As1 I1 Sr2 (space group #166), uniaxially strained by -1.5% along [1-100] | PBEsol | lowest optical phonon at the zone centre (negative if imaginary) 58.46 cm⁻¹